DFT results

r2SCAN+rVV10 run on Na3Y2ScSe6 (C2/m), at 600 K finished: median free path (heat carriers) = 8.4 nm, median speed (heat carriers) = 2.1 km/s, median lifetime (heat carriers) = 4.1 ps
r²SCAN run on AlB2-type MgB2, T/K = 600 (remark: metallic, and in good metals electrons carry most of the heat; by r2SCAN, their part is 110 W/(m K) at 300 K; the lattice part leaves out scattering by electrons, so may be too high) finished: lattice thermal conductivity = 26 W/(m K), isotopically pure lattice thermal conductivity = 30 W/(m K), lattice thermal conductivity in 100 nm grains = 21 W/(m K), lattice thermal diffusivity = 6.9 mm²/s, isochoric heat capacity = 3.83 MJ/(m³ K), heat capacity weighted anharmonic linewidth percent of frequency = 1.4
r²SCAN run on YSb3O9 (P21/m), T/K = 300 finished: median free path (heat carriers) = 69 nm, median speed (heat carriers) = 3.4 km/s, median lifetime (heat carriers) = 17 ps
r²SCAN run on PbGe(PO4)2 (C2/c) finished: mean on site force constant (Pb) = 75 N/m, mean on site force constant (Ge) = 451 N/m, mean on site force constant (P) = 1004 N/m, mean on site force constant (O) = 359 N/m
r²SCAN run on Ba3BP3O12 (Ibca), T/K = 300 finished: median free path (heat carriers) = 5.0 nm, median speed (heat carriers) = 1.9 km/s, median lifetime (heat carriers) = 2.6 ps
r²SCAN run on ThTa2O7 (C2/m) finished: electron Frohlich coupling = 2.66, electron polaron binding = 203 meV, electron polaron mass = 2.3 m_e, mean longitudinal polar phonon = 75 meV
HSE06+SOC run on Hf2Ni2AlSb (I-42d) finished: undoped Seebeck coefficient with scattering by density of states (300 K) = -877 μV/K, undoped Seebeck coefficient with scattering by density of states (600 K) = -487 μV/K, undoped Seebeck coefficient with scattering by density of states (900 K) = -359 μV/K
PBEsol+SOC run on Ta2MoRh (Fm-3m) finished: plasma energy = 5.1 eV, root mean square Fermi speed = 0.42 ×10⁶ m/s, coupling weighted logarithmic mean phonon energy = 14 meV, coupling weighted root mean square phonon energy = 16 meV, lambda times mean square phonon energy = 210 meV², phonon energy below which half of lambda lies = 13 meV
r²SCAN run on Ce2AuP2O (P-1), T/K = 600 finished: median speed (heat carriers along the worst direction) = 1.3 km/s, median lifetime (heat carriers along the worst direction) = 10 ps
r2SCAN+SOC run on ThAgPO (P4/nmm) (remark: The undoped crystal's own electrons and holes change the coefficient by 10 μV/K or more up to 10¹⁸ per cm³ at 300 K, up to 10¹⁹ at 600 K and up to 10¹⁹ at 900 K, and the second set's often at heavier doping and lower temperature too. Those values hang on the gap, and on giving electrons and holes the same relaxation time. r2SCAN usually makes a gap too narrow. HSE06 gives these bands a gap of 0.30 eV) finished: undoped Seebeck coefficient (300 K) = -34 μV/K, undoped Seebeck coefficient (600 K) = -23 μV/K, undoped Seebeck coefficient (900 K) = -7 μV/K
r²SCAN run on Te2SO7 (Pmn21) finished: Frohlich mass (hole) = 2.3 m_e, Frohlich mass (electron) = 1.6 m_e
HSE06+SOC run on YSc3S6 (P21/m), holes finished: highest power factor over relaxation time (300 K) = 4.7 ×10¹⁰ W/(m K² s), highest power factor over relaxation time (600 K) = 10 ×10¹⁰ W/(m K² s), highest power factor over relaxation time (900 K) = 15 ×10¹⁰ W/(m K² s)